{"compound": "monoclinic Bi4Sb4SeS5Te6", "space_group": "Pm, no. 6", "method": "DFT (LDA)", "remark": "doubtful: it includes the strain energy of another functional's geometry", "alloy formation enthalpy from the R3m parent compounds Bi2Sb2S3Te3 and Bi2Sb2Se3Te3 [meV per atom]": 3.364}